First-principles data

formula & system & theory & remark & mean electron mass [electron masses] \\
\hline
palmierite-type Sr$_{3}$V$_{2}$O$_{8}$ & under biaxial strain of +1% in the (10$\bar{1}$0) plane & r2SCAN meta-GGA & doubtful & 2.20 \\